Computed values

Q: What does r2SCAN+rVV10 give for the (021) facet of PtTh3Te2 [C2/m]?
A: The workfunction is 3.2 eV.

Q: What does r²SCAN give for the (101) facet of Fe5B6 [Cmmm]?
A: The workfunction is 5.0 eV.

Q: What does r2SCAN+rVV10 give for the (001) facet of La2Al2Ge3 [C2/m]?
A: The workfunction is 2.5 eV.

Task: estimate the r²SCAN result for the (131) facet of Sc3Ge7 [Cmmm].
Answer: workfunction 4.0 eV

Q: What does r²SCAN give for the (110) surface of Y2BC2 [I4/mmm]?
A: The workfunction is 2.5 eV.

Task: estimate the r2SCAN+rVV10 result for the (170) facet of CaIrSn2 [Cmcm].
Answer: workfunction 3.5 eV

Task: estimate the r²SCAN result for the (221) facet of Cu3Au-type TiZn3.
Answer: workfunction 4.1 eV

Q: What does r²SCAN give for the (10-10) facet of Nb2Co3Ga [P63/mmc]?
A: The workfunction is 4.5 eV.

Task: estimate the r²SCAN result for the (100) facet of Ni3Sn2 [Pnma] (no spin).
Answer: workfunction 4.6 eV

Q: What does r²SCAN give for the (10-12) facet of PrZnGa [P63/mmc]?
A: The workfunction is 3.2 eV.

Task: estimate the r²SCAN result for the (20-1) facet of Zr4N [P2/m].
Answer: workfunction 3.7 eV

Task: estimate the r2SCAN+rVV10 result for the (210) facet of In4SbS8 [F-43m].
Answer: workfunction 6.0 eV

Task: estimate the r²SCAN result for the (210) facet of V6AlGe [Pm-3].
Answer: workfunction 4.2 eV

Q: What does r²SCAN give for the (201) facet of Nb6AlSb [Pm-3]?
A: The workfunction is 4.0 eV.

Task: estimate the r2SCAN+rVV10 result for the (110) surface of Bi2O2(BO3) [Cmc21].
Answer: workfunction 5.2 eV

Q: What does r²SCAN give for the (11-20) facet of beta-USi2 [P6/mmm]?
A: The workfunction is 3.9 eV.
In the lab, USi2 (phase not stated) shows a work function of 3 eV (thermionic emission).

Q: What does r2SCAN+rVV10 give for the (011) facet of TlSn2Te3 [Immm]?
A: The workfunction is 4.2 eV.

Q: What does r2SCAN+rVV10 give for the (10-12) facet of LaPdSb [P63/mmc]?
A: The workfunction is 3.3 eV.

Q: What does r2SCAN+rVV10 give for the (101) facet of NaTl [Cmcm]?
A: The workfunction is 3.2 eV.

Q: What does r²SCAN give for the (110) surface of Sr2Au3Bi [Pmmn]?
A: The workfunction is 3.4 eV.

Q: What does r²SCAN give for the (10-1) surface of ZrFe3Ge2 [P21/m]?
A: The workfunction is 3.8 eV.

Task: estimate the r²SCAN result for the (22-1) surface of Hf4ZrC4 [P-1].
Answer: workfunction 3.4 eV

Task: estimate the r²SCAN result for the (10-14) facet of HfCo3Al2 [P-3m1].
Answer: workfunction 4.5 eV

Task: estimate the r2SCAN+rVV10 result for the (114) facet of Ca3In4Sn [Cmcm].
Answer: workfunction 3.8 eV

Q: What does r²SCAN give for the (102) facet of CaPtAl6 [P4/mmm]?
A: The workfunction is 4.3 eV.

Task: estimate the r²SCAN result for the (21-30) surface of MgNb2N3 [P63/mcm].
Answer: workfunction 3.3 eV

Task: estimate the r²SCAN result for the (105) facet of ThCo2Ge2 [I4/mmm].
Answer: workfunction 3.8 eV

Q: What does PBEsol give for the (111) facet of Ti2CuSb3 [P-4m2]?
A: The workfunction is 4.4 eV.

Q: What does r²SCAN give for the (100) facet of Heusler Co2FeSn?
A: The workfunction is 4.3 eV.

Task: estimate the r²SCAN result for the (103) facet of DyIr2Si2 [I4/mmm].
Answer: workfunction 4.4 eV

Task: estimate the r²SCAN result for the (10-12) facet of Nb2SiC [P63/mmc].
Answer: workfunction 3.6 eV

Task: estimate the r2SCAN+rVV10 result for the (101) facet of Tl5Hg2Te5 [C2/m].
Answer: workfunction 4.7 eV